Within DD-r2SCAN, a C vacancy (V_C) in 4H-SiC (C_k site, net magnetic moment 0 μB when the charge is +2 and 1 μB when it is +1) is found to have a transition level above valence band (+2/+1) of 1.76 eV and a transition level below conduction band (+2/+1) of 1.74 eV. Within r2SCAN with HSE06 band edges + a polaron self-interaction correction, O-site F (F_O) in B-Nb2O5 (C2/c, no. 15) (8f Wyckoff site, 2 Nb neighbours, mean distance 1.94 Å) (remark: the host's gap is unsure; this method missed its lab check) is found to have a transition level above valence band (+1/0) of 3.60 eV and a transition level below conduction band (+1/0) of 0.46 eV. A substitutional Co impurity (Co_Si) in Si-I (lowest-energy configuration for each charge state) was studied in HSEsol, where its transition level above valence band (-1/-2) equals 0.92 eV, its pressure coefficient of the transition level's height above the valence band (-1/-2) equals 12 meV/GPa and its pressure coefficient of the transition level's depth below the conduction band (-1/-2) equals -29 meV/GPa. Measurements on Si (Fd-3m) find a defect level below the conduction band of 0.53 eV (for Co, acceptor, Co2- level). O-site Se (Se_O) in InGaZnO4 (P2/m, no. 10) (ordered cation arrangement, at the O site with 1 Ga and 3 In nearest neighbours, mean distance 2.15 Å, net magnetization 1 μB in charge state +1 and 0 μB in charge state 0, metastable structure in charge state +1) was studied in DD-r2SCAN (remark: one charge is never the lowest (negative U)), where its transition level above valence band (+1/0) equals 1.31 eV and its transition level below conduction band (+1/0) equals 2.77 eV. Within HISS, O-site P (P_O) in monoclinic HfO2 (on O bonded to 3 Hf at 2.08 Å on average, magnetization 1 μB per cell at charge +6 and 0 μB per cell at charge +5, not the lowest-energy form at charge +5) (remark: it has rearranged away from the named sites; one charge is never the lowest (negative U); an unsure charge correction; this method missed its lab check) is found to have a transition level above valence band (+6/+5) of 1.91 eV and a transition level below conduction band (+6/+5) of 4.66 eV. Within HSE06 hybrid DFT, In-site Cr (Cr_In) in bixbyite In2O3 (In site in a shell of 6 O, mean radius 2.19 Å, charge states +2 and +1 with net moments of 1 μB and 2 μB respectively) is found to have a transition level above valence band (+2/+1) of 0.62 eV and a transition level below conduction band (+2/+1) of 1.99 eV. Within G0W0@r2SCAN + r2SCAN relaxation energies, Sn on Y's site in cubic Y2O3 (Ia-3) (on the 8a site with 6 O neighbours at a mean 2.28 Å) (remark: the carriers may be the host's own; a charge may not be stable; the host's gap may be too narrow; not converged with the cell's size; not checked against measurements) is found to have a transition level above valence band (-1/-2) of 5.81 eV. Within HSE06 hybrid DFT, the vacancy-Ca pair (V_N–Ca_Ga) in wurtzite GaN (N↑ − N↓ equivalent to 0 μB at q = +2 and 1 μB at q = +1) is found to have a transition level above valence band (+2/+1) of 0.90 eV and a transition level below conduction band (+2/+1) of 2.32 eV. A Pd interstitial (Pd_i) in wurtzite AlN (P6_3mc, no. 186) was studied in r2SCAN with HSE06 band edges (remark: a lower state may be missing; less sure for a partly filled d or f shell; an unsure finite-size correction; the host's gap may be too narrow), where its transition level above valence band (+3/+2) equals 0.46 eV, its transition level below conduction band (+3/+2) equals 5.13 eV, its transition level above valence band (+2/+1) equals 1.50 eV and its transition level below conduction band (+2/+1) equals 4.10 eV. A Pt interstitial (Pt_i) in rhombohedral LaAlO3 was studied in r2SCAN with HSE06 band edges (remark: a lower state may be missing; spin-orbit coupling matters here, and is left out; less sure for a partly filled d or f shell; r2SCAN misplaces the host's 4f levels; the host's gap may be too narrow), where its transition level above valence band (+2/0) equals 3.54 eV and its transition level below conduction band (+2/0) equals 1.78 eV. Within dielectric-dependent range-separated hybrid r2SCAN, Nb on Mo's site in free-standing monolayer MoS2 (2H) under 2% biaxial tension (remark: a charge is only barely stable; such values missed their lab check) is found to have a transition level above valence band (+1/0) of 0.03 eV, a transition level below conduction band (+1/0) of 2.21 eV and a transition level relative to the vacuum level (+1/0) of -6.48 eV. Within HSE06 hybrid DFT, a Fe interstitial (Fe_i) in cubic BAs (F-43m, no. 216) (remark: a lower state may be missing; less sure for a partly filled d or f shell; this method missed its lab check) is found to have a transition level above valence band (+1/0) of 0.67 eV and a transition level below conduction band (+1/0) of 1.16 eV. Within r2SCAN+rVV10 on r2SCAN geometries, an extra Sc atom in amorphous Si3N4 (mean over cells' lowest sites) (remark: not checked against measurements; a learned potential made the glass; the guest binds to a flaw of the glass in some cells) is found to have a transition level above valence band (+3/+1) of 0.91 eV. Mg_Sn defect in a free-standing 1T-SnSe2 monolayer was studied in r2SCAN+rVV10 with spin–orbit coupling (remark: one charge is never the lowest in HSE06 (negative U); such values missed their lab check), where its transition level above valence band (+2/+1) equals -0.19 eV, its transition level below conduction band (+2/+1) equals 1.26 eV, its transition level relative to the vacuum level (+2/+1) equals -6.48 eV, its transition level above valence band (+1/0) equals -0.15 eV, its transition level below conduction band (+1/0) equals 1.22 eV and its transition level relative to the vacuum level (+1/0) equals -6.44 eV. Within DD-r2SCAN, O-site S (S_O) in monoclinic ZrO2 (P2_1/c, no. 14) (on O bonded to 3 Zr at 2.09 Å on average, magnetization 1 μB per cell at charge +5 and 0 μB per cell at charge +4, not the lowest-energy form at charge +4) (remark: it has rearranged away from the named sites; one charge is never the lowest (negative U); an unsure charge correction; the host itself traps this carrier about as well) is found to have a transition level above valence band (+5/+4) of 0.91 eV and a transition level below conduction band (+5/+4) of 5.10 eV. Within HSE06 hybrid DFT, Mo-site Re (Re_Mo) in 2H-MoSe2 (remark: spin-orbit coupling matters here, and is left out; less sure for a partly filled d or f shell; a charge may not be stable) is found to have a transition level above valence band (0/-1) of 1.37 eV and a transition level below conduction band (0/-1) of 0.05 eV.